* solid Fe(C5F5)(C5H5) (C5F5 has SMILES Fc1c(F)c(F)[c-](F)c1F), molecular crystal, space group P21/m, Z = 2 in the primitive cell: r2SCAN-D4//rev-vdW-DF2 (remark: the same calculation in rev-vdW-DF2 missed its lab check on differences between like compounds) energy of sublimation in the static-lattice approximation 74.3 kJ mol⁻¹, solid-to-gas enthalpy change at 298 K 69.1 kJ mol⁻¹, D4 dispersion correction to the static sublimation energy 43.0 kJ mol⁻¹
* sublimation 1/3 Ni3(hfac)6(s) → NiC10F12H2O4(g), molecular crystal, sp. gr. P21/c, Z_prim = 4, one ordered configuration of the disordered crystal: r2SCAN-D4//rev-vdW-DF2 (remark: the same calculation in rev-vdW-DF2 missed its lab check on differences between like compounds) energy of sublimation in the static-lattice approximation 129.7 kJ mol⁻¹, approximate solid-to-gas enthalpy change at 298 K (static energy change − 2RT) 124.8 kJ mol⁻¹